Computed values

With HSE06 on r2SCAN geometries, we obtain for an O atom (bonded to 2 Ga and 1 Zn; to 1 In and 2 Ga without the defect; 3.38 Å from the defect) at an O vacancy (charge 0; the missing O was bonded to 1 In and 2 Zn; nearest metals In at 2.0 Å, Zn at 2.2 Å, Zn at 2.6 Å, Ga at 3.1 Å and Ga at 3.3 Å) in a-InGaZnO$_4$ (low density, 4.75 g/cc) (remark: such values missed their lab check; a learned potential made the glass; includes a lasting rearrangement of the glass; the sign means little, as η is near 1) a C_Q (e²qQ/h) of ¹⁷O of 4.37 MHz.